Within LDA, polar orthorhombic (Pca21) Hf0.5Zr0.5O2 with La on 6.25% of the cation sites and W on 3.12% of the cation sites (stress-free, one quasi-random Zr15Hf14La2WO64 cell) (remark: not checked against measurements) is found to have a ⟨ε∞⟩ of 5.40.
Within r2SCAN with HSE06 band edges, interstitial Co in Aurivillius-phase SrBi2Ta2O9 (Cmc21) (remark: a lower state may be missing; a charge may not be stable; a further charge may be stable) is found to have a lower limit of the stable charge states of -1 e.